First-principles data

Crystal  System  Functional  Remark  TS energy relative to separated reactants [eV]  Activation energy from the adsorbed state [eV]  Inhibitor-induced shift in transition-state energy (inhibited minus uninhibited surface, each at its best site) [eV]  ΔE_rxn (separated reactants → adsorbed products) [eV]  ΔE, separated reactants → separated products [eV]
a-SiO2 (4.1 OH/nm²)  reaction O-H* + AlMe3 → O-AlMe2* + CH4 (AlMe3 = trimethylaluminium) at a full inhibitor layer of acetic acid (bound by AcOH + OH* → C2H3O2* + H2O; 3.4 per nm²), less one molecule per cell,, 1.45 nm² cell  HSE06-D3(BJ)//r2SCAN+rVV10  not checked against measurements; one patch of a glass that a learned potential made; the slab has a lower form  -0.46  0.60  0.42  -2.18  -2.04